Computed values

Q: What does HSE06@PBE give for a two-dimensional crystal of GeS (biaxially strained in plane by +1.5%)?
A: The calculated E_g^dir is 2.722 eV.